Calculated properties

formula & space group & method & remark & E_mix (ref. NaF and NaBr, both Fm-3m) [meV/atom] \\
\hline
Na4BrF3 & Pm-3m & PET-MAD-S 1.6 (machine-learned potential) & doubtful: the cell and its end members may not have kept one structure & 226.0 \\